First-principles data

Compound; Space group; Case; Theory; Remark; Result
RuAl; Pm-3m; Nb on Al's site; DFT-PBEsol; not checked against measurements; "ΔEf relative to the most stable Nb site (Ru-rich limit set by E_f = 0 for a native defect) 0.00 eV; ΔEf relative to the most stable Nb site (Al-rich limit set by E_f = 0 for a native defect) 0.00 eV; ΔEf relative to the most stable Nb site (midpoint chemical potentials) 0.00 eV"
CoSi (cobalt monosilicide); #198; Nb substituting for Si (Nb_Si); DFT-r2SCAN; not checked against measurements; "ΔEf relative to the most stable Nb site (Co-rich limit set by E_f = 0 for a native defect) 0.00 eV; ΔEf relative to the most stable Nb site (Si-rich limit set by E_f = 0 for a native defect) 0.45 eV; ΔEf relative to the most stable Nb site (midpoint chemical potentials) 0.00 eV"
CoSi2 (cobalt disilicide); #225; off-center substitutional Nb at the Co site; RPBE; not checked against measurements; "ΔEf relative to the most stable Nb site (Co-rich limit set by E_f = 0 for a native defect) 1.74 eV; ΔEf relative to the most stable Nb site (Si-rich limit set by E_f = 0 for a native defect) 0.83 eV; ΔEf relative to the most stable Nb site (midpoint chemical potentials) 1.28 eV"
MoSi2; I4/mmm; Nb on Si's site; DFT-PBEsol; not checked against measurements; "ΔEf relative to the most stable Nb site (Mo-rich limit set by E_f = 0 for a native defect) 0.00 eV; ΔEf relative to the most stable Nb site (Si-rich limit set by E_f = 0 for a native defect) 7.43 eV; ΔEf relative to the most stable Nb site (midpoint chemical potentials) 3.11 eV"
NiAl; Pm-3m; Nb on Ni's site; DFT-r2SCAN; not checked against measurements; "ΔEf relative to the most stable Nb site (Ni-rich limit set by E_f = 0 for a native defect) 2.28 eV; ΔEf relative to the most stable Nb site (Al-rich limit set by E_f = 0 for a native defect) 0.22 eV; ΔEf relative to the most stable Nb site (midpoint chemical potentials) 1.25 eV"
NiSi (nickel monosilicide); #62; Nb substituting for Ni (Nb_Ni); DFT-PBEsol; not checked against measurements; "ΔEf relative to the most stable Nb site (Ni-rich limit set by E_f = 0 for a native defect) 1.28 eV; ΔEf relative to the most stable Nb site (Si-rich limit set by E_f = 0 for a native defect) 0.00 eV; ΔEf relative to the most stable Nb site (midpoint chemical potentials) 0.00 eV"